Calculated properties

According to HSE06+D3, NO₂ScZn₂ (Cmcm) has a calculated energy band gap of 2.89 eV.
According to r²SCAN, HPdY (Cmcm) (non-spin-polarized) has a formation energy per atom of -0.76 eV atom⁻¹.
At the r2SCAN+rVV10 level, Cl₃SrTl (Pnma) shows a magnetic moment of 0.00 μ_B/atom.
At the r²SCAN level, Au₂InNp (Fm3̄m) shows a magnetic moment of 0.00 μ_B/atom.
According to our DFT code (PBEsol), BN: monolayer hexagonal BN with 1 C and 1 O added, and 3 B removed, structure 38be5b has an E − E_start of -9.69 eV.
According to r²SCAN, Cu₃MgScSe₄ (P4̄3m) has a mean atomic volume of 21.9 Å3/atom.
At the PET-OMat, on slabs that it relaxed and DFT didn't level, B2 YZn (Pm-3m) (face: (1 0 0)) shows a weighted surface energy of the Wulff shape (slabs relaxed by MLIP only) of 0.90 J/m^2, a Wulff area fraction of the predominant crystal form, from slabs optimized solely with a machine-learned interatomic potential of 93 %, a Wulff shape flatness (slabs relaxed with an MLIP only) of 1, an elongation of the equilibrium crystal shape from slabs relaxed only with a machine-learning interatomic potential of 1, a sphericity of the equilibrium crystal shape (MLIP-only slab relaxation) of 0.92 and a percentage of {100} faces in the equilibrium morphology by area, from slabs optimized solely with a machine-learning force field of 7 %.
According to r2SCAN+rVV10, HSeY (P4/nmm) (non-spin-polarized) has a calculated lowest direct bandgap of 0.39 eV.
According to HSE06, with the vacuum from r2SCAN+rVV10, the (001) surface of Ga2S3 (I-4m2) has a HSE06-calculated ionization energy (IE) of 6.79 eV and a depth of the HSE06 conduction band edge below the vacuum level at the most stable surface of 4.34 eV.
According to r2SCAN+rVV10, Cl₃CuO₂Y₂ (P3m1) has a mean atomic volume of 19.4 Å3/atom.
According to r²SCAN, BiNdOS₂ (P4/nmm) has a formation energy per atom of -1.89 eV atom⁻¹.
According to r²SCAN, 3R-CuO₂Y has a self-trapped hole (STH) binding energy of 0.17 eV.
According to our DFT code (PBE), the MoC-gated stack (high-k: 1.8 nm HfO₂, IL: 0.7 nm SiO₂) incorporating 3 N (O plane) and 4 Al (contact plane) has a VGS(th) of -0.562 V, a log10 of the gate leakage current density of -0.243 A/cm², a metal gate EWF of 3.64 eV and a separation work of 6.02 J/m^2.
At the r2SCAN+rVV10 level, omeiite (As₂Os) shows a magnetic moment of 0.00 μ_B/atom.
According to r2SCAN+rVV10, F₇InPb (P2₁) has a me* of 0.48 m0.
At the r²SCAN level, LuRuGa3 (Pm-3m) shows a mean atomic volume of 16.8 Å3/atom.
When BaIF (P4/nmm) is measured, the density is 5.45 g/cm³ (Eu-doped). At the r2SCAN+rVV10 level, PbFCl-type barium fluoroiodide shows a mass per unit volume of 5.50 g/cm³, a decomposition energy (negative if stable) of -72 meV/atom and a cohesion energy of 4.76 eV atom⁻¹.
According to r²SCAN, CuF₃Zn (R3̄c) has a mass per unit volume of 5.39 g/cm³, a decomposition energy (negative if stable) of 176 meV/atom and a cohesion energy of 3.53 eV atom⁻¹.
At the r²SCAN level, CsCuF₆Sn (I4̄m2) shows a formation energy per atom of -2.46 eV atom⁻¹.
According to r2SCAN+rVV10, the (112̄0) face of LiSiY (P6̄2m) has a surface energy of 1.48 J/m^2.
At the VASP (PBEsol) level, a Σ5(310) Al bicrystal with Y at the boundary shows a grain boundary energy of -0.276 J/m^2, a separation work of 2.23 J/m^2, a segregation energy E_seg of the most weakly bound solute atom of -1.34 eV and a GB expansion δz of 1.09 angstrom.
According to r2SCAN+rVV10, Se₄SiSr₂ (P2₁) has a static k value of 11.6.
At the RPBE level, the (112) face of CuGa₆La₂Ni (P4mm) shows an Ea(H₂(g) dissociative adsorption, RPBE) of 0.07 eV, a dissociation barrier of adsorbed H₂ (RPBE) of 0.14 eV, a transition-state energy ETS for dissociative adsorption of H₂ with the RPBE functional of -0.07 eV, a DFT-RPBE adsorption energy Ead of molecularly adsorbed H₂ of -0.21 eV and a RPBE dissociative adsorption energy of H₂ (adjacent fragments) of -0.52 eV.
At the a learned potential, on a structure that the potential relaxed and DFT didn't level, Pd₂Sc₃Sm₃Sn (P6̄2m) shows a mean atomic volume of the structure optimised with a machine-learned potential and not with DFT of 24.31 Å3/atom, an energy of formation ΔEf from a machine-learned interatomic potential at the geometry optimized with that potential rather than DFT of -0.555 eV atom⁻¹ and a ML-potential decomposition energy (negative if stable, structure relaxed by the potential and not by DFT) of 139 meV/atom.